First-principles data

[optB88-vdW//rev-vdW-DF2] the reaction CH2CHO* → CHCHO* + H* on Mo(321) (remark: the same calculation in rev-vdW-DF2 missed its lab check): intrinsic activation energy of the surface step, from the adsorbed reactant = 0.54 eV
[r2SCAN+rVV10] an adatom of Au on free-standing monolayer h-BN (remark: not checked against measurements): binding energy of the free neutral atom to the sheet (positive if bound) = 0.55 eV